Computed values

| formula | case | theory | remark | nearest-neighbor W-Si distance (shortest) [Å] | net Bader charge of the W solute atom [e] | grain boundary expansion relative to the clean boundary, measured along the boundary normal [Å] |
|---|---|---|---|---|---|---|
| W-for-Co substitution at the Σ3 (112)[1-10] STGB of fluorite-structured CoSi2 | solute coverage 2.89 atoms/nm² | r2SCAN meta-GGA | the solute changed the boundary's structure | 2.47 | 0.09 | 0.22 |